Computed values

wurtzite gallium nitride [P6₃mc], Ta dopant on a Ga site (Ta_Ga), charge state +1, total spin 1/2, point group approx. Cs
functional: DD-PBE0 on HSE06 geometries
sum of Ga atomic spin populations: 0.12 electrons
sum of N atomic spin populations: 0.20 electrons
sum of Ta atomic spin populations: 0.67 electrons

the aqueous cleavage of the Si-Si bond of SiF3-SiH2F (a cluster model of silicon) by water, 3 further explicit waters, in pure water, associative path
functional: B3LYP-D4/C-PCM
remark: this method missed its lab check
Gibbs free energy rise ΔG (25 °C, between the two barrier-defining points of ωB97M-V): 86.8 kJ mol⁻¹

reaction Al(Cp)* → Al* + (Cp)* on Al-terminated D023-ZrAl3(110)
functional: rev-vdW-DF2
remark: this method puts whole depositions too far uphill
ΔE_rxn (species adsorbed separately): -0.04 eV

HZO (HfZrO₄) [Pc], Ga–vacancy defect pair (Ga_Hf–V_O), polar orthorhombic phase, Hf and Zr in alternate (001) planes, charge +2, spin 1/2, on the O site with 2 Hf and 1 Zr at a mean 2.11 Å, about C1 symmetry, nucleus: Hf with 7 O at 2.01 to 2.41 Å, 2.41 Å from the atom with the most spin
functional: DFT-HSE06
Voronoi atomic spin population ρ: -0.008 electrons
p-orbital spin population in the atom's PAW sphere: -0.001 electrons
d-orbital spin population in the atom's PAW sphere: -0.006 electrons

conversion of Si₃H₈* and Br* into SiH₃SiH₂SiH₂* and HBr* over the silicon-terminated (10-11) facet of hexagonal MoSi₂
functional: harmonic transition-state theory on optB88-vdW//rev-vdW-DF2
remark: the same calculation in rev-vdW-DF2 missed its lab check on barriers; the surface itself rearranges
log10 of the forward rate coefficient in s⁻¹ per surface site at 200 °C, for unit coverages of the reactants: -6.4
log10 of the forward rate coefficient in s⁻¹ per surface site at 300 °C, for unit coverages of the reactants: -3.1
log10 of the forward rate coefficient in s⁻¹ per surface site at 400 °C, for unit coverages of the reactants: -0.8

short-circuited TiN(111)/AlN(0001)/TiN(111) capacitor with a wurtzite film and Ti-terminated electrodes, 8 cation planes thick, rock-salt TiN strained to fit the film, abrupt single-domain model, with 1 N added for each outermost cation at its top interface, polarized toward the top interface
functional: PBEsol on r2SCAN+rVV10 geometries
remark: not checked against measurements
internal electric field along the film normal (positive along the polarization): 4.9 MV/cm

2H-MoTe₂ (space group P63/mmc) with Ru replacing 4.17% of the Mo atoms (5.4×10²⁰ cm⁻³), 3D bulk layered phase, charge-neutral ordered dopants, undoped r2SCAN+rVV10 cell, mm2 dopant site, no spin-orbit
functional: LAK on r2SCAN+rVV10 geometries
remark: not checked against measurements; another form is close in energy, and other methods may prefer it
calculated mean energy of the lowest impurity band in the gap above the valence band edge: 0.37 eV
calculated lower edge of the lowest in-gap impurity band relative to the VBM: 0.28 eV
calculated E_IB,top − E_VBM for the lowest in-gap impurity band: 0.41 eV
percent occupancy of the lowest impurity band in the forbidden gap: 100 %
PDOS weight on Ru of the lowest in-gap impurity state: 11 %
Ru-neighbor share of the lowest in-gap impurity band: 9 %

gaseous MoF(NH2), name: amidofluoromolybdenum
functional: G0W0@ωB97X-D3(BJ)//ωB97X-D3(BJ)
remark: not checked against measurements
binding energy of occupied level 7 counted down from the HOMO, degenerate levels counted once: 13.4 eV
binding energy of occupied level 8 counted down from the HOMO, degenerate levels counted once: 13.9 eV
binding energy of occupied level 9 counted down from the HOMO, degenerate levels counted once: 14.1 eV
binding energy of occupied level 10 counted down from the HOMO, degenerate levels counted once: 14.7 eV
binding energy of occupied level 11 counted down from the HOMO, degenerate levels counted once: 15.0 eV
binding energy of occupied level 12 counted down from the HOMO, degenerate levels counted once: 16.6 eV

AlN(0001), with three F for every four top Al atoms, surface Al atom (bonded to F and 3 N; 1.7 Å below the adsorbate-free surface's top heavy atom) beside intact adsorbed GaMe3, coverage 1.00 per nm²
functional: r2SCAN+rVV10
remark: the slab has an unscreened polarization field; at best metastable, as a reacted form is lower; a bond of the surface opens
length of the Al–F bond: 1.66 Å
shortest Al–N bond length: 1.89 Å
length of the longest aluminum–nitrogen bond: 1.91 Å

bulk AlAs (F-43m) in which Cd substitutes for 6.25% of the Al (N_Cd = 1.4×10²¹ cm⁻³), periodically repeated neutral dopants, lattice constants fixed at the undoped r2SCAN values, no SOC
functional: LAK on r2SCAN geometries
remark: not checked against measurements; the mass is rough, as the band is strongly mixed
band velocity at E_F normalised to the undoped value after correction for band folding by the dopant array: 0.95

O₃ on Ru(0001) with 2.9 preadsorbed PF₃ per nm², surface cell area 1.02 nm²
functional: optB88-vdW//rev-vdW-DF2
remark: the same calculation in rev-vdW-DF2 missed its lab check on clean surfaces; an adsorbed state may be short-lived; only a state on top of the layer, and a chemisorbed one may have been missed; it may split as it lands
surface binding energy of the adsorbate, E_b (negative if bound): -0.19 eV

hexagonal titanium diboride (TiB₂) [P6/mmm], migration of the Cl interstitial, in the (001) plane, along the fastest axis
functional: r2SCAN + harmonic transition-state theory
remark: not checked against measurements; the barrier for three-dimensional diffusion is at rougher settings; one hop wasn't confirmed by a DFT saddle, so a barrier may be higher; most of the impurity would be trapped at vacancies, so a measured diffusivity would be lower
log10 of the diffusion coefficient in m²/s at 100 °C: -21.9
log10 of the diffusion coefficient in m²/s at 400 °C: -15.0
log10 of the diffusion coefficient in m²/s at 800 °C: -11.8
activation energy for diffusion from the Arrhenius slope at 400 °C: 1.15 eV
log₁₀[D₀/(m² s⁻¹)] at 400 °C: -6.4

bare Co(0001), ordered monolayer of the phosphonic acid C10H6F17O3P (R-PO(OH)2 → RPO3H* + ½ H2, R = 1H,1H,2H,2H-perfluorodecyl), 3.81 molecules per nm², 2 per cell
functional: BEEF-vdW on rev-vdW-DF2 geometries
remark: not checked against measurements
φ (uncoated substrate): 5.14 eV

hydroxylated monoclinic HfO2(-111), with 2.3 terminal OH and 2.3 bridging OH per nm², surface O atom (bonded to 3 Hf, and to Si of the adsorbate; 1.4 Å below the adsorbate-free surface's top heavy atom) beside the adsorbed product of the step O-H* + SiH3(NSi2H6) → O-SiH3* + disilazane, coverage 0.76 per nm²
functional: r2SCAN+rVV10
remark: the product may have lower forms
shortest O–Hf bond length: 2.18 Å
length of the longest oxygen–hafnium bond: 2.42 Å
substrate–adsorbate bond distance d(O–Si): 1.71 Å

pristine MgO(100), Si atom (bonded to H and 3 Cl, and to O of the surface) of intact adsorbed SiHCl3, at a coverage of 0.71/nm²
functional: r2SCAN on r2SCAN+rVV10 geometries
remark: a bond of the surface opens
ground-state q_Bader(Si): 2.85 e
net Bader charge of the core-ionized silicon atom, core-hole charge included: 2.24 e
ΔN_Bader of the adsorbate (core-hole state minus ground state, overestimates charge transfer): 0.29

O diffusing outward at the Si-terminated (112) surface of WSi₂ (tetragonal), O adlayer at 4.8 at./nm² (4 at./cell), only the most weakly held atom starting below the surface, from its energetically preferred site within a depth of 2.15 Å to its preferred surface site
functional: r2SCAN+rVV10 on rescaled rev-vdW-DF2 geometries
remark: not checked against measurements; a lower route may have been missed; the saddle leads to a state with another adatom moved; not the effective barrier, as the route passes a lower minimum that would trap the atom
E_TS − E_IS without zero-point energy: 0.35 eV

Br-adsorbed Mo(211) (θ = 4.1 Br/nm², initially adsorbate-free surface), removal of one surface atom as Mo(g), 0.97 nm² surface cell
functional: rev-vdW-DF2//r2SCAN+rVV10
remark: not checked against measurements; an upper bound; r2SCAN+rVV10's magnetism here may be an artefact
lowest-energy removal cost among the sites examined, any ligands taken off the surface: 7.82 eV

the gas-phase addition RuOF4 + SiH4 → RuH(SiH3O)F4
functional: PW6B95-D3(BJ)//ωB97X-D3(BJ)
remark: not checked against measurements; spin-contaminated; a species has a lower, rearranged form
enthalpy of reaction at 298 K: 19.9 kJ mol⁻¹

the third transition state in the aqueous cleavage of the Si-N bond of Si(NH2)2-NH in the ring Si(NH2)2NH(SiH2NH) (a cluster model of silicon nitride) by water (helped by H3PO4), 3 further explicit waters, etchant at 1 mol/L, associative path; at this point: H transfer
functional: ωB97M-V/SMD//B3LYP-D4
Wiberg index of the scissile Si–N bond to the leaving group: 0.60
net atomic charge of the silicon centre from intrinsic atomic orbitals: 1.73 e
intrinsic atomic orbital (IAO) charge of the departing nitrogen: -1.17 e

clean TiO₂(110) (rutile), reaction Ti(SCH3)4* + 4 H* (on O) → Ti vacancy holding 4 H + Ti(SCH3)4(g) at a top Ti atom (originally bonded to 5 O), 1.15 nm² surface cell
functional: rev-vdW-DF2//r2SCAN+rVV10
remark: not checked against measurements; a state may be metastable; sensitive to the slab's thickness
desorption energy (E_des) of the etch product: 2.73 eV

B diffusion along the Σ3 (112)[1-10] symmetric tilt grain boundary in fcc Rh
functional: DFT-PBEsol
remark: the same calculation in r2SCAN missed its lab check
activation energy for diffusion along [1-10] (including any defect formation energy): 1.18 eV
activation energy for diffusion along [11-1] (including any defect formation energy): 2.89 eV
minimum activation energy over directions, referenced to bulk diffusion: -1.13 eV
activation enthalpy of s·δ·D_gb relative to volume diffusion, lowest-energy direction: -2.38 eV

SiH₂I₂(ads) → SiHI₂(ads) + H(ads) on Si-terminated CoSi₂(111), PF₃-precovered at 1.8 nm⁻², surface cell area 1.12 nm²
functional: RPBE//rev-vdW-DF2
reverse reaction barrier with respect to separately adsorbed products: 1.38 eV

a-In-Ga-O (cation ratio In:Ga = 1:5), Ga atom (bonded to 4 O; to 5 O without the defect; 3.56 Å from the defect) at an O vacancy (charge 0; the missing O was bonded to 1 In and 2 Ga; nearest metals In at 1.4 Å, Ga at 1.5 Å, Ga at 2.5 Å, In at 3.4 Å and Ga at 3.6 Å)
functional: HSE06 on r2SCAN geometries
remark: such values missed their lab check; a learned potential made the glass; the sign means little, as η is near 1
C_Q (e²qQ/h) of ⁷¹Ga: 12.1 MHz

amorphous InGaZnO4 of low density (5.24 g/cm³), In atom (neighbours O at 2.05, 2.12, 2.23 and 2.26 Å; nearest metal Ga at 3.11 Å; 2.0 Å from the defect) with the most spin in its sphere at an O vacancy with one H 3.9 Å away (charge 0; as H on metal; the missing O was bonded to 1 In, 2 Ga and 1 Zn; the metals nearest to the vacant site are In at 2.0 Å, Zn at 2.3 Å, Zn at 2.4 Å, In at 2.6 Å and Zn at 3.5 Å)
functional: DFT-r2SCAN
remark: a learned potential made the glass; it may ionize in a larger cell; this form is never the stable one in HSE06
spin-up minus spin-down s-electron count in the atomic PAW sphere: 0.104 electrons
p-orbital spin population in the atom's PAW sphere: 0.059 electrons
d-projected spin population within the atomic PAW sphere: 0.001 electrons

reconstructed bare β-Si₃N₄(0001), recoil ejection of Si from the surface, Si recoil at polar 25° from the outward normal, random open azimuth, Si 0.66 Å below the topmost atom with 3 bonds to surface N atoms, 1.50 nm² slab cell, 0 K
functional: DFT-r2SCAN
remark: not checked against measurements
energy to remove a neutral Si atom to infinity without relaxation: 13.12 eV

bixbyite In2O3 [Ia-3], Ir on In's site, on the In site with 6 O neighbours at a mean 2.18 Å, net spin 2 μB at charge +2 and 1 μB at charge +1
functional: HISS
configuration coordinate displacement ΔQ for the +2/+1 transition: 1.78 amu^½ Å
ΔR_max between charge states +2 and +1: 0.14 Å

aqueous-phase hydrolysis of the Si-O linkage by H₃O⁺ in the Si(OH)₂F-OSi(OH)₃ cluster representing SiO₂, associative attack at 1 molar etchant, with 4 more water molecules included explicitly
functional: r2SCAN-D4/SMD//B3LYP-D4
remark: this method missed its lab check; probably too high, as the hydronium must stay beside the bond
Gibbs free energy change from the separated reactants to the product complex at 25 °C: 34.1 kJ mol⁻¹

o-HfO₂ (Pca2_1) anion-doped with Se on 3.12% of the anion sublattice, Hf₃₂O₆₂Se₂ periodic cell, no epitaxial constraint, relaxed lattice
functional: DFT-PBEsol
tr(ε^S)/3 (static, relative): 24.6
ε_11^S (static, a = long axis): 21.7
κ along b (static, fixed strain): 25.6
ε_cc(0) at fixed strain, c being the polar axis: 26.6

tetragonal germanium dioxide, As–N defect pair (As_Ge–N_O), charge 0, Cs symmetry, atom: the defect's N, with 1 As and 2 Ge as neighbours
functional: DFT-r2SCAN
on-site IFC along the stiffest principal axis (rest of the lattice fixed): 43.4 eV/Å²
intermediate principal value of the onsite force-constant tensor Φ_ii (all other atoms clamped): 32.0 eV/Å²
minimum principal value of the onsite force-constant tensor Φ_ii (all other atoms clamped): 7.58 eV/Å²

hydroxylated α-Al2O3(0001), with 15.3 bridging OH per nm², Al atom (in C4H13AlNO; bonded to H, O and N, and to 3 O of the surface) of the adsorbed product of the step O-AlH2(NEtMe2)* + H2O → O-AlH(OH)(NEtMe2)* + H2 (earlier: AlH3(NEtMe2) binds at O-H and loses H as H2), coverage 0.73 per nm²
functional: HSE06 ΔSCF on r2SCAN+rVV10 geometries
remark: its lab check passed, but had no case like this; the product may have lower forms
aluminum 2p3/2 core-electron binding energy shift (ΔCEBE) from the same level in the substrate: -0.11 eV

CuAu-I ordered InGaAs2 [P-4m2], C on As's site next to Sn on In's site, In and Ga in alternate (001) planes (the real alloy is mostly random), charge 0, atom: Sn with 1 C at 2.21 Å and 3 As at 2.65 to 2.67 Å, part of the defect
functional: PBEsol ΔSCF on r2SCAN geometries
remark: such values missed their lab check, which had only other elements; one k-point can split like atoms by about 0.3 eV
Sn 3d core-level binding energy shift relative to substitutional Sn on the In site in charge state +1: -0.23 eV

low-cristobalite SiO₂(101) carrying 4.9 single (Q³) SiOH groups per 100 Å², reaction O-SiH3* + MeNH2 → O-SiH2(NHMe)* + H2 (co-reactant's ligand exchange; following O-H* + SiH3(NiPr2) → O-SiH3* + HNiPr2; the grafted Si is bonded to one O of the surface), 1.63 nm² supercell
functional: rev-vdW-DF2//r2SCAN+rVV10
remark: not checked against measurements
energy of adsorption of the unreacted species (exothermic taken as negative): -0.89 eV
energy of reaction ΔE_r (reactants and products both separated): -0.83 eV
E(separated products) − E(separated reactants) at the best site found: -0.97 eV
energy change on going from infinitely separated reactants to surface-bound products, before any desorb: -0.89 eV
desorption energy of the gas-phase product: 0.06 eV